Computed values

bare Ru(0001) surface, reaction Hf(NMe2)4 → Hf(NMe2)3* + NMe2* (Hf(NMe2)4 = tetrakis(dimethylamido)hafnium) at a full inhibitor layer of iodoethane (bound by EtI → C2H4* + I* + ½ H2; 2.5 per nm²), less one molecule per cell,, 10 Pa gas pressure, 1.57 nm² cell | transition-state theory on optB88-vdW//r2SCAN+rVV10 (remark: not checked against measurements; the inhibitors move aside, over an unknown barrier; with estimated vibrations) | log10 of the rate constant of the reaction from the adsorbed state in s⁻¹ (250 °C): 8.8